DFT results

MgPd2Al (Fm-3m)
functional: r2SCAN
bulk modulus K: 139 GPa

InAlO3 (R3m)
functional: PBEsol
bulk modulus K: 197 GPa

Sc2S3 (R-3c)
functional: PET-OMAD-S (machine-learned potential)
bulk modulus K: 83 GPa

TiWC (P31m)
functional: PET-OMAD-S (machine-learned potential)
bulk modulus K: 247 GPa

AgAuTe2 (C2/m)
functional: PBEsol
bulk modulus K: 41 GPa

Ba2MgPd (R3m)
functional: MACE-MPA-0 (machine-learned potential)
bulk modulus K: 14 GPa

Sc4FeRu3 (Im-3m)
functional: r2SCAN
bulk modulus K: 147 GPa

DyYTi4Co4 (Cmmm)
functional: MACE-MPA-0 (machine-learned potential)
bulk modulus K: 123 GPa

Ti2ZnNi3Al2 (P-4m2)
functional: MACE-MPA-0 (machine-learned potential)
bulk modulus K: 148 GPa

LaRhSi (P4/nmm)
functional: r2SCAN
remark: doubtful: it relaxed to a cell whose proportions differ from the given one's by over 8%
bulk modulus K: 49 GPa

CuAgAl2Te4 (I-4)
functional: r2SCAN
bulk modulus K: 52 GPa

KInC2O6 (R-3)
functional: PBEsol
bulk modulus K: 52 GPa

SrTlO6I (P312)
functional: SevenNet-0+D3(BJ) (machine-learned potential)
bulk modulus K: 80 GPa

RbKPdBrCl3 (Pm)
functional: PBEsol
bulk modulus K: 13 GPa

ZnThN2 (Pmmn)
functional: PBEsol
bulk modulus K: 109 GPa

ordered In0.4Ga0.6N (I-4m2)
functional: PBEsol
bulk modulus K: 164 GPa